DFT results

Formula & Symmetry & System & Functional & Maximum change in position of a host atom [Å] \\
\hline
Ga$_{2}$AlNAs$_{2}$ & #8 & neutral Va$_\text{Al}$, 36 atoms per supercell & r2SCAN & 0.402 \\